1. monoclinic Ba$_3$NF$_3$ (P2$_1$/m, monoclinic), C replacing N ($\mathrm{C_{N}}$): r2SCAN with HSE06 band edges zero phonon line (hole capture at charge -1) 1.68 eV, relaxation energy (hole capture at charge -1) 0.67 eV, mean phonon energy (hole capture at charge -1) 30 meV, lower bound on the Huang Rhys factor (hole capture at charge -1) 22.4, classical barrier to nonradiative capture (hole capture at charge -1) 0.38 eV, emission peak if radiative (hole capture at charge -1) 1.01 eV
2. orthorhombic BiCrO$_3$ (010) surface, terminated by half a layer of BiO over O, from the bulk band edges: r2SCAN+U electron affinity 2.00 eV
3. monoclinic GaRuO$_4$ (001) surface (P2$_1$/c, monoclinic), terminated by 2 O over GaRu, from the bulk band edges: r2SCAN meta-GGA electron affinity 6.08 eV
4. orthorhombic ordered Cd$_{0.25}$Zn$_{0.75}$Se (Amm2, orthorhombic), Se self-interstitial ($\mathrm{Se_{i}}$), growth conditions most conducive to defect formation: r2SCAN+rVV10 with HSE06 band edges formation energy with Fermi level in mid gap 1.68 eV
5. tetragonal Sr$_2$AgZn$_7$ (100) surface (P-4m2, tetragonal), terminated by SrAgZn$_3$ over SrZn$_4$: r2SCAN meta-GGA work function 3.51 eV
6. chalcopyrite AgAlS2 (I-42d), Cr on Al's site, in the growth that favours it most: r2SCAN with HSE06 band edges formation energy with Fermi level in mid gap 1.26 eV
7. trigonal SrZn$_2$As$_2$ (P-3m1, trigonal), Li replacing Sr ($\mathrm{Li_{Sr}}$), growth conditions most conducive to defect formation: r2SCAN with HSE06 band edges formation energy with Fermi level at valence band top (charge 0) 0.44 eV, formation energy with Fermi level at valence band top (charge -1) 0.46 eV
8. bismuthinite (Bi2S3) (Pnma), Bi on S's site, site 4c at 0.21 0.25 0.31: r2SCAN+rVV10 with HSE06 band edges (remark: further charges may be stable) emission width at 300 K (hole capture at charge -1) 0.31 eV
9. wurtzite ZnO (P6$_3$mc, hexagonal), Si–vacancy complex ($\mathrm{Si_{Zn}}$–$\mathrm{V_{Zn}}$): PBE0 binding energy (positive if they attract) (Si_Zn(+2) + v_Zn(0) → Si_Zn–v_Zn(+2)) 0.85 eV, binding energy (positive if they attract) (Si_Zn(+2) + v_Zn(-1) → Si_Zn–v_Zn(+1)) 1.57 eV, binding energy (positive if they attract) (Si_Zn(+2) + v_Zn(-2) → Si_Zn–v_Zn(0)) 2.14 eV
10. magnesite (MgCO$_3$), F replacing O ($\mathrm{F_{O}}$): r2SCAN with HSE06 band edges emission width at 300 K (hole capture at charge 0) 1.10 eV
11. 2H-MoS2 (P63/mmc), C on S's site next to Nb on Mo's site: HSE06 hybrid DFT binding energy (positive if they attract) (Fermi level at the valence band's top) -0.19 eV, binding energy (positive if they attract) (Fermi level at mid-gap) -0.28 eV, binding energy (positive if they attract) (Fermi level at the conduction band's bottom) -0.77 eV, binding energy (positive if they attract) (between neutral defects) -0.19 eV
12. hexagonal Yb$_4$Mg$_3$H$_{14}$ (20-21) surface (P-62m, hexagonal), terminated by 4 H (out of 5 H) over H, from the bulk band edges: r2SCAN meta-GGA ionization energy 3.23 eV
13. Al$_4$C$_{1.875}$Si$_{1.125}$ (P1, triclinic), randomly mixed alloy: r2SCAN meta-GGA (remark: The cell didn't keep the structure that is given, since its atoms moved up to 1.7 Å from their sites and it was strained by 4%, so its values are those of a distorted form) volume 14.5 Å³ per atom
14. cubic diamond (C), As–H complex ($\mathrm{As_{C}}$–$\mathrm{H_{i}}$): r2SCAN meta-GGA (remark: As_C–H_i(+2) is lower with its parts further apart) transition level above valence band (+2/+1) 0.09 eV
15. orthorhombic ordered Ba$_{0.25}$Sr$_{0.75}$O (Cmmm, orthorhombic), O self-interstitial ($\mathrm{O_{i}}$), growth conditions most conducive to defect formation: r2SCAN with HSE06 band edges (remark: further charges may be stable) formation energy with Fermi level at valence band top (charge 0) 1.33 eV, formation energy with Fermi level at valence band top (charge -1) 4.12 eV, formation energy with Fermi level at valence band top (charge -2) 6.48 eV
16. monoclinic Ca$_2$BiGaO$_6$ (P2$_1$/c, monoclinic): r2SCAN with HSE06 band edges p type limit above valence band 1.66 eV, n type limit below conduction band 0.06 eV
17. monoclinic As$_2$TeSe$_2$ (001) surface (C2/m, monoclinic), terminated by As over Se and Te: r2SCAN+rVV10 surface energy 0.25 J/m²
18. Ca$_{0.892}$Mg$_{0.108}$O (Fm-3m, cubic), randomly mixed alloy: HSE06 hybrid DFT calculated band gap with spin-orbit coupling 5.46 eV, calculated least direct gap 5.92 eV, calculated gap bowing 4.61 eV
19. tetragonal Ta$_4$MoC$_4$ (110) surface (I4/m, tetragonal), terminated by Mo over TaC: r2SCAN meta-GGA work function 3.34 eV
20. NaRhZrO4 (Imma), O vacancy, site 8h at 0 0.05 0.25: HSE06 hybrid DFT transition level above valence band (+1/0) 0.41 eV, transition level below conduction band (+1/0) 2.67 eV, transition level above valence band (0/-1) 1.69 eV, transition level below conduction band (0/-1) 1.39 eV, transition level above valence band (-1/-2) 2.54 eV, transition level below conduction band (-1/-2) 0.54 eV
21. Ag2GaAlTe4 (I-4), Tm on Ag's site, site 2a at 0 0 0: r2SCAN+rVV10 with HSE06 band edges (remark: further charges may be stable; 4f levels left out) transition level above valence band (+2/+1) 1.16 eV, transition level below conduction band (+2/+1) 0.48 eV, transition level above valence band (+1/0) 1.44 eV, transition level below conduction band (+1/0) 0.21 eV
22. orthorhombic HgZn$_2$S$_3$ (Fdd2, orthorhombic), N replacing S ($\mathrm{N_{S}}$), Wyckoff site 16b, x = 0.0, y = 0.26, z = 0.13: r2SCAN with HSE06 band edges unpaired electrons (charge +2) 1, unpaired electrons (charge +1) 0.00, unpaired electrons (charge -1) 0.00
23. BN (F-43m), Be on B's site next to a vacancy of B: HSE06 hybrid DFT (remark: Be_B–v_B(-3) may not be converged; Be_B–v_B(-4) may not be converged; Be_B–v_B can rearrange into a lower defect) transition level above valence band (-3/-4) 4.75 eV, transition level below conduction band (-3/-4) 1.05 eV
24. Cu3Si (I4/mmm), (101) surface, ending in Cu over Si, Cu and Cu: r2SCAN meta-GGA work function 4.49 eV